Computed values

Formula & Case & Method & Remark & Result \\
\hline
amorphous InGaZnO_x (In/Ga/Zn molar ratio 1/1/2) & Ga atom (bonded to 4 O; 2.42 Å from the defect) at interstitial H (charge -1; as H on metal; nearest metals Ga at 1.6 Å, Ga at 2.4 Å, In at 2.4 Å, Zn at 2.5 Å and Zn at 3.2 Å) & LAK on r2SCAN geometries & such values missed their lab check; a learned potential made the glass; usually not the lowest form at this charge & ⁷¹Ga quadrupole coupling constant (C_Q) -15.0 MHz \\
amorphous In-Ga-Zn oxide (In:Ga:Zn = 1:2:1) & Ga atom (bonded to 5 O; 3.27 Å from the defect) at an O vacancy (charge +2; the missing O was bonded to 2 Ga and 1 Zn; nearest metals Zn at 2.1 Å, Ga at 2.7 Å, Ga at 2.9 Å, Ga at 3.3 Å and Ga at 3.3 Å) & DFT (r2SCAN) & such values missed their lab check; a learned potential made the glass; includes a lasting rearrangement of the glass & ⁷¹Ga quadrupole coupling constant (C_Q) 10.9 MHz; electric field gradient asymmetry parameter 0.54 \\
amorphous GaZnO_x (Ga/Zn = 1/2) & Ga atom (bonded to 4 O at 1.81 to 1.88 Å) (the higher in coupling of 2 such), defect-free, quenched sample 1 & HSE06 on r2SCAN geometries & such values missed their lab check; a learned potential made the glass & ⁷¹Ga quadrupole coupling constant (C_Q) 16.2 MHz \\
amorphous InGaZnO4 (cooled at 270 K/ps) & Ga atom (bonded to 5 O at 1.89 to 2.13 Å), defect-free, quenched sample 5 & LAK on r2SCAN geometries & such values missed their lab check; a learned potential made the glass & ⁷¹Ga quadrupole coupling constant (C_Q) -22.5 MHz \\
amorphous InGaZnO_x (In/Ga/Zn molar ratio 1/3/2) & Ga atom (bonded to 4 O; 3.67 Å from the defect) at an O vacancy holding one H (charge +1; as H on metal; the missing O was bonded to 2 In, 1 Ga and 1 Zn; nearest metals In at 2.1 Å, In at 2.2 Å, Ga at 2.2 Å, Zn at 2.6 Å and Zn at 3.6 Å) & LAK on r2SCAN geometries & such values missed their lab check; a learned potential made the glass & ⁷¹Ga quadrupole coupling constant (C_Q) 11.0 MHz \\
amorphous Ga-Zn oxide (Ga:Zn = 2:1) & Ga atom (bonded to 5 O; to 4 O without the defect; 3.04 Å from the defect) at interstitial H (charge -1; as a hydroxyl; nearest metals Ga at 2.5 Å, Ga at 2.5 Å, Zn at 2.9 Å, Ga at 3.0 Å and Ga at 3.2 Å) & HSE06 on r2SCAN geometries & such values missed their lab check; a learned potential made the glass; metals trap two of the electrons, and in HSE06 such forms are almost never as stable as charge +1; includes a lasting rearrangement of the glass; the sign means little, as η is near 1 & ⁷¹Ga quadrupole coupling constant (C_Q) -24.9 MHz \\
amorphous InGaO_x (In/Ga = 1/1) & Ga atom (bonded to 5 O; 3.84 Å from the defect) at an O vacancy (charge +2; the missing O was bonded to 3 In and 1 Ga; nearest metals In at 2.2 Å, Ga at 2.3 Å, In at 2.5 Å, In at 2.6 Å and Ga at 3.8 Å) & LAK on r2SCAN geometries & such values missed their lab check; a learned potential made the glass & ⁷¹Ga quadrupole coupling constant (C_Q) 22.8 MHz \\
amorphous Ga-Zn oxide (Ga:Zn = 5:1) & Ga atom (bonded to 4 O at 1.79 to 1.87 Å), defect-free, quenched sample 2 & DFT (r2SCAN) & such values missed their lab check; a learned potential made the glass & ⁷¹Ga quadrupole coupling constant (C_Q) -18.0 MHz; electric field gradient asymmetry parameter 0.85 \\